Computed values

formula, space group, functional, remark, formation energy [eV per atom]
Na2ZnHfO4 (sodium zinc hafnium oxide), C2/m, LDA, doubtful: it includes the strain energy of another functional's geometry, -2.60